First-principles data

We ran r2SCAN+rVV10 on K4Pu3ZrS8 [R-3m] and found that its Fermi-level DOS including spin-orbit effects is 0.76 per eV per atom.
We ran DFT (r2SCAN) on Sc2IrPtIn4 [Amm2] and found that its Fermi-level DOS including spin-orbit effects is 0.43 per eV per atom.
When SrHfSb2 [R-3m] is calculated with r2SCAN+rVV10, the Fermi-level DOS including spin-orbit effects is 0.18 per eV per atom.
When Ca2RuOsO6 [P21/m] is calculated with DFT (r2SCAN), the Fermi-level DOS including spin-orbit effects is 0.16 per eV per atom and the cohesive energy including spin-orbit coupling is 5.55 eV/atom.
When Ca8Cu2Au [Cm] is calculated with DFT (r2SCAN), the Fermi-level DOS including spin-orbit effects is 0.81 per eV per atom.
When BaRhCuSb2 [P4/nmm] is calculated with DFT (r2SCAN), the Fermi-level DOS including spin-orbit effects is 0.44 per eV per atom.
When Fe2Ru3Ir7 [Fmmm] is calculated with DFT (r2SCAN), the Fermi-level DOS including spin-orbit effects is 0.82 per eV per atom and the cohesive energy including spin-orbit coupling is 6.08 eV/atom.
When CdSnAs2 [P-4m2] is calculated with r2SCAN+rVV10, the Fermi-level DOS including spin-orbit effects is 0.009 per eV per atom.
When DyCoSn2 [P-1] is calculated with DFT (r2SCAN) (remark: 4f levels left out), the Fermi-level DOS including spin-orbit effects is 0.29 per eV per atom.
We ran DFT (r2SCAN) on FePd3Pt4 [I4/mmm] and found that its Fermi-level DOS including spin-orbit effects is 0.75 per eV per atom.
When CeBePuN3 [P21/m] is calculated with DFT (r2SCAN), the Fermi-level DOS including spin-orbit effects is 0.80 per eV per atom.
When Ca2Pt3AuSn4 [P-4m2] is calculated with DFT (r2SCAN), the Fermi-level DOS including spin-orbit effects is 0.38 per eV per atom.
We ran DFT (r2SCAN) on Mn2NiPtN [P4/mmm] and found that its Fermi-level DOS including spin-orbit effects is 0.30 per eV per atom and its cohesive energy including spin-orbit coupling is 4.73 eV/atom.
We ran DFT (r2SCAN) on Hf3TiCr8 [P3m1] and found that its Fermi-level DOS including spin-orbit effects is 0.56 per eV per atom and its cohesive energy including spin-orbit coupling is 4.11 eV/atom.
When CeAuIn [P-62m] is calculated with DFT (r2SCAN), the Fermi-level DOS including spin-orbit effects is 0.51 per eV per atom.
When Mn2WSi [P4/mmm] is calculated with DFT (r2SCAN), the Fermi-level DOS including spin-orbit effects is 0.25 per eV per atom and the cohesive energy including spin-orbit coupling is 4.71 eV/atom.